DFT results

At the PBEsol+DMFT level, a neutral v_Hf center in HfFeIn5 (Pmmm) (cell size N_atoms = 28) shows a maximum long-time d-shell magnetic moment in the paramagnetic phase of 1.410 μB and a largest unscreened (instantaneous) d-shell local moment of 2.100 μB.
According to PBEsol+DMFT, Zr substituting for Ti in TiCo2Al2 (I4/mmm) (1 in 5) has a maximum long-time d-shell magnetic moment in the paramagnetic phase of 0.595 μB and a largest unscreened (instantaneous) d-shell local moment of 1.659 μB.